We ran HSE06 on r²SCAN geometries on an In atom (neighbours O at 2.04, 2.09, 2.13, 2.19 and 2.22 Å; nearest metal Ga at 2.95 Å; 4.76 Å from the defect) at an O vacancy (charge +1; the missing O was bonded to 3 In; nearest metals In at 2.2 Å, In at 2.3 Å, In at 3.0 Å, Zn at 3.2 Å and In at 3.7 Å) in amorphous InGaZnO4 with a low mass density of 4.75 g cm⁻³ (remark: not checked against measurements; a learned potential made the glass; this method's Ga and In couplings were 30 to 70% too small in two measured radicals; the isotropic part lacks core polarization; this form is never the stable one in HSE06) and found that its isotropic hyperfine constant A_iso of ¹¹⁵In is 196 MHz, its smallest-magnitude eigenvalue of the In-115 hyperfine matrix is 193 MHz, its ¹¹⁵In A-tensor principal value (middle by absolute value) is 193 MHz and its ¹¹⁵In hyperfine interaction along the principal axis of strongest coupling is 201 MHz.